With HISS, we obtain for H_i near the HfO₂/GaAs(001) interface with Ga termination (4.4 Å into the amorphous HfO2 from interface 2, the lower cation-terminated (001) face of GaAs against HfO2, bonded to 1 O at charge +1, bonded to 2 Hf at charge -1) (remark: one site in one model; one charge is only metastable; includes a wider rearrangement of the stack; the same calculation in HSE06 missed its lab check) a +1/-1 CTL relative to the GaAs VBM of 1.98 eV. Calculations on an As vacancy–H complex in the interface region of Al₂O₃ on the Ga-terminated (001) surface of GaAs (1.7 Å into GaAs from interface 1 (cation-terminated top (001) face of GaAs, in contact with Al₂O₃)) with HISS (remark: one site in one model; one charge is only metastable; the passivant doesn't stay bonded at the defect; includes a wider rearrangement of the stack; its depth differs with its charge; the same calculation in HSE06 missed its lab check) yield a +4/+2 CTL relative to the GaAs VBM of -0.41 eV, a +3/+2 CTL relative to the GaAs VBM of -1.33 eV and a 0/-2 CTL relative to the GaAs VBM of 1.77 eV.